According to DFT (LDA), NbWSbP (Imm2) (on the lattice of NbWAsP) has a density of states within about 0.2 eV of the Fermi level of 0.367 states/eV per atom and a mean Fermi velocity of 5.179 10⁵ m/s.
At the DFT (LDA) level, Ge2 Ni1 Ru1 (P4/mmm) shows a density of states within about 0.2 eV of the Fermi level of 0.489 states/eV per atom and a mean Fermi velocity of 4.298 10⁵ m/s.
At the LDA (VWN) level, Ca1 Ir2 Ti2 (I4/mmm) shows a density of states within about 0.2 eV of the Fermi level of 0.828 states/eV per atom.
According to DFT-HSE06, Ba4 I4 S3 Se1 (C2) has a volume of 38.2 Å³ per atom.
According to PET-MAD-S 1.6 (machine-learned potential), AlVO4 (F-43m) has a shear modulus (Hill average) of 22.99 GPa, a Young's modulus (Hill average) of 63.90 GPa, an elastic constant C11 of 115.3 GPa, an elastic constant C12 of 87.29 GPa, an elastic constant C44 of 32.03 GPa and a Poisson's ratio (Hill average) of 0.390.
At the MACE-MPA-0 (machine-learned potential) level, Mo1 Nb1 V2 (P4/mmm) shows a formation energy of -0.04 eV per atom.
According to mTASK, ordered Ge0.5Si0.5S2 (I-4) has a hole mass (harmonic mean over directions) of 1.357 m_e.
At the LDA (VWN) level, PTO (PbTiO3) (Pm-3m) (on the lattice of PbWO3) shows a theoretical band gap of 1.62 eV.
According to N12, H2 Li2 O1 S1 (Pmn21) has a bulk modulus of 34 GPa.
At the PET-OMat-S (machine-learned potential) level, Al2 As1 In2 N3 (Pmm2) shows a lowest optical phonon at the zone centre (negative if imaginary) of 72.83 cm⁻¹.
At the DFT-PBEsol level, Ag2 Ca1 S2 (P-3m1) shows a bulk modulus of 71 GPa.
According to DD-r²SCANH, MgCd2S3 (Immm) (+3% shear strain between [010] and [001]) has a theoretical smallest direct gap of 1.966 eV.
According to DFT-PBEsol, Ti3Fe6InGa2 (Immm) has an energy of mixing from TiFe2In and TiFe2Ga in the Fm-3m structure of 9.457 meV/atom, a Poisson's ratio (Hill average) of 0.280, a longitudinal speed of sound in a polycrystal of 6.452 km/s, a transverse speed of sound in a polycrystal of 3.569 km/s and an elastic Debye temperature of 511.3 K.
At the r²SCAN+SOC level, Ti6PdIn (Pm-3) shows a formation energy of -0.26 eV per atom.
According to DFT-HSE06, Ga2 Ir1 (Fm-3m) (remark: doubtful: it includes the strain energy of another functional's geometry) has a formation energy of -0.46 eV per atom.
According to DFT (LDA), CaHgCl2 (R-3m) (remark: doubtful: it relaxed to a cell whose proportions differ from the given one's by over 8%; without LO-TO splitting) has a highest zone-center phonon of 279 cm⁻¹.
According to r²SCAN+D3(BJ), Bi2 I2 S1 Te1 (P3m1) (remark: without LO-TO splitting) has a highest zone-center phonon of 226 cm⁻¹.
At the DFT-r2SCAN level, wurtzite cadmium sulphide (P63mc) (-1.5% uniaxial strain along [1-100]) shows a lattice constant a of 4.129 Å, a lattice constant c of 6.796 Å, a density of 4.729 g/cm³, a mean distance to the nearest neighbour of 2.541 Å, a shortest distance from S to its first shell of neighbours of 2.541 Å and a longest distance from S to its first shell of neighbours of 2.550 Å. Measurements on unstrained CdS (P63mc) find a = 5.83 Å. Measurements on unstrained CdS (greenockite, hexagonal, P63mc) find a density of 4.82 g/cm³.
According to DFT-r2SCAN, NbRu2Ge (Fm-3m) has a density of 10.43 g/cm³, a mean distance to the nearest neighbour of 2.669 Å, a lattice constant a of 6.164 Å and a mean distance from the Nb site to its 8 nearest neighbours of 2.669 Å.
At the r²SCAN+D3(BJ)-ATM level, moganite (silica) shows a theoretical band gap of 6.59 eV. Experimentally, SiO2 (amorphous) has a band gap of 9.1 eV.
At the DFT-r2SCAN level, ScZr4Cd (Cmmm) (remark: doubtful: it relaxed to a cell whose proportions differ from the given one's by over 8%) shows a volume of 22.9 Å³ per atom.
According to PET-MAD-S 1.6 (machine-learned potential), K2 Li1 Na1 Te2 (P-4m2) (remark: without LO-TO splitting) has a highest zone-center phonon of 263 cm⁻¹.
At the DFT-PBEsol level, Al2SSe2 (Imm2) shows a hole mass (harmonic mean over directions) of 1.157 m_e, a shear modulus (Hill average) of 20.20 GPa, a Young's modulus (Hill average) of 49.75 GPa, a Poisson's ratio (Hill average) of 0.232 and a longitudinal speed of sound in a polycrystal of 4.109 km/s.
According to AM05, Au1 In1 Pd2 (I4/mmm) has a volume of 16.2 Å³ per atom.
At the DFT-r2SCAN level, O3 Pt1 Sr1 (Imma) (+2% biaxial strain in the (100) plane, other dimensions held) shows a theoretical band gap of 0.39 eV.
According to TPSS, Lu1 S1 Te3 Tl2 Y1 (Pm) (remark: doubtful: it includes the strain energy of another functional's geometry) has a formation energy of -1.19 eV per atom.
According to DFT-PBEsol, As1 Ca1 La1 Te1 (R3m) (on the lattice of CaLaAsSe) (remark: doubtful) has a static dielectric constant of 19.3.
According to HISS, AgLaYAl (F-43m) has a theoretical band gap of 0.00 eV.
According to DFT-PBEsol, NaSnAs (P3m1) (remark: doubtful) has a mean electronic relative permittivity of 12.91, a mean lattice thermal conductivity at 300 K of 2.044 W/(m K), a lattice thermal conductivity across the c axis at 300 K of 2.529 W/(m K), a lattice thermal conductivity along the c axis at 300 K of 1.074 W/(m K), a mean lattice thermal conductivity at 300 K with a single isotope of each element of 2.071 W/(m K) and a long-wavelength refractive index (mean over directions) of 3.593.
At the EAM (force field) level, Ag1 Co3 Mo2 (P-6m2) shows a bulk modulus of 126 GPa.
At the PET-OMAD-S (machine-learned potential) level, NaLiClBr (Pmm2) shows a highest zone-centre vibration of the computed cell of 324.5 cm⁻¹ and an energy of mixing from Li2ClBr and Na2ClBr in the P-4m2 structure of 9.992 meV/atom.
At the DFT-r2SCAN level, LiRuCl6 (P-1) shows a volume of 22.4 Å³ per atom.